First-principles data

r²SCAN-L gives Ca substituting for Pd (4-fold site) in Pd2Si (P31m) (1 in 18) (remark: doubtful: it includes the strain energy of another functional's geometry) a substitution energy E_sub of 1.5 eV.

r²SCAN+D3(BJ) gives Lu_Hf (site 1 of 2) in Hf2 S5 Se3 Ti2 (P3m1, #156) (1 in 8) a substitution energy E_sub of 0.3 eV.

SevenNet-l3i5 (machine-learned potential) predicts that Te_Se (next to 2 Mo and 1 Sn) in a sheet of Mo1 Se4 Sn1 (1 in 24) has a substitution energy E_sub of 0.3 eV.

r²SCAN+D3(BJ) predicts that In_Sn (site 2 of 3) in Hf1 S8 Sn3 (Pm, #6) (1 in 6) has a substitution energy E_sub of 0.6 eV.

SevenNet-l3i5 (machine-learned potential) gives Hg_Zn in Ag2 O4 Si1 Zn1 (Pc, #7) (1 in 4) a substitution energy E_sub of 2.7 eV.

PBEsol gives Bi_Ca in calcium metastannate (CaSnO3) (Pnma, #62) (1 in 8) a substitution energy E_sub of 5.4 eV.

PBEsol predicts that Ti substituting for V in V3S4 (P63/m) (1 in 12) has a substitution energy E_sub of -1.0 eV.

PBEsol gives Li_Ir in A15 V3Ir (Pm-3n, #223) (1 in 8) a substitution energy E_sub of 3.8 eV.